{"compound": "monoclinic HfO₂(001) hydroxylated to 7.6 bridged OH groups/nm²", "system": "F atom (bonded to N; one of 3 alike) of intact adsorbed NF3, areal coverage of 0.95 per square nanometer", "method": "r²SCAN+rVV10", "remark": "at best metastable, as a reacted form is lower", "bond length F-N [Å]": 1.37, "height above the adsorbate-free surface's top heavy atom [Å]": 2.1}